Simulation summary

## ZrSeS (P2/m)
LDA results
calculated band gap: 0.3 eV
expt.: ZrSeS (P-3m1): band gap = 1.46 eV (single crystal, n-type, approximate)

## monoclinic La2Ni2SnSiN2 (P21/m, #11), superlattice with a 2 + 2 repeat
SevenNet-0 (machine-learned potential) results
formation energy: -0.8 eV per atom

## hexagonal PdPtGe (P63mc, #186)
PBEsol results
calculated band gap: 0.0 eV

## monoclinic HfLi2AgAuHg (Pm, #6), superlattice with a 1 + 1 repeat
r2SCAN results
formation energy: -0.2 eV per atom

## orthorhombic HfTiIr (Imma, #74)
PET-OMat-S (machine-learned potential) results
shear modulus (Hill average): 75.55 GPa
Young's modulus (Hill average): 198.0 GPa
highest zone-centre vibration of the computed cell: 371.8 cm⁻¹
Poisson's ratio (Hill average): 0.310
longitudinal speed of sound in a polycrystal: 4.541 km/s
transverse speed of sound in a polycrystal: 2.382 km/s

## Po3Bi2, 2D slab, two monolayers stacked with a 180° twist, polonium above deeper-lying polonium
rev-vdW-DF2 results
binding energy of the two layers: 0.372 J/m²

## VSeS (P-3m1), 4 + 4 superlattice
r2SCAN+D3(BJ) results
density of states within about 0.4 eV of the Fermi level: 0.578 states/eV per atom
spin polarisation near the Fermi level: 77.15 %
largest spin moment on one atom: 1.201 μB

## tetragonal Co3Ni (P4/mmm, #123)
PBEsol results
net magnetic moment: 1.4 μB per atom

## trigonal Zr4S4Se3Te (P3m1, #156)
r2SCAN+D3(BJ) results
formation energy: -1.6 eV per atom

## orthorhombic V5Ru (Cmmm, #65)
r2SCAN results
density of states within about 0.4 eV of the Fermi level: 1.012 states/eV per atom

## trigonal MgYAu2Zn2 (P-3m1, #164)
r2SCAN results
volume: 19 Å³ per atom

## cubic Sr2FeRuO6 (Fm-3m, #225)
r2SCAN results
net magnetic moment: 0.8 μB per atom

## monoclinic TiNiGeSi (Pm, #6)
SevenNet-0 (machine-learned potential) results
volume: 15 Å³ per atom

## Cu3C (R-3c)
r2SCAN results
density: 7.528 g/cm³
mean distance to the nearest neighbour: 1.946 Å
lattice constant a: 4.609 Å
lattice constant c: 14.58 Å
mean distance from Cu to its 2 nearest neighbours: 1.946 Å

## Nb6TeS (P-3), 3 + 3 superlattice
r2SCAN+SOC results
density of states within about 0.4 eV of the Fermi level: 0.530 states/eV per atom

## trigonal CrMoAs4 (P-3m1, #164), superlattice with a 2 + 2 repeat
PBEsol results
formation energy: -0.1 eV per atom